First-principles data

Crystal, Symmetry, Case, Functional, Remark, Substitution energy E_sub [eV]
Ge, P-3m1, "Ta substituting for Ge, 1 in 36", AM05, doubtful: it includes the strain energy of another functional's geometry, 3.06
CoPt2, "I4/mmm, #139", "Pd substitutional on Pt (Pd_Pt), substituted fraction x = 1/18", r2SCAN, -, 0.12
chalcopyrite silver aluminium telluride, -, "Ge substitutional on Te (Ge_Te), substituted fraction x = 1/16", SevenNet-l3i5 (machine-learned potential), -, 1.48
RhIn2, "P4/mmm, #123", "Pd substitutional on Rh (Pd_Rh), substituted fraction x = 1/8", WC, doubtful: it includes the strain energy of another functional's geometry, 0.06
ordered In0.25Ga0.75S, "R3m, #160", "Sn substitutional on Ga (Sn_Ga) (site 1 of 3), substituted fraction x = 1/12", PBEsol+D3, doubtful: it includes the strain energy of another functional's geometry, 1.75
Ga3Se2S, "P3m1, #156", "As substitutional on Se (As_Se) (site 4 of 4), substituted fraction x = 1/12", LDA, doubtful: it includes the strain energy of another functional's geometry, 1.59
orthorhombic ZnGeN2, Pna21, "V substituting for Ge, 1 in 8", r2SCAN, -, -1.16
Ba3MgAg2, "P4/mmm, #123", "Cu substitutional on Ag (Cu_Ag), substituted fraction x = 1/8", r2SCAN, -, 0.71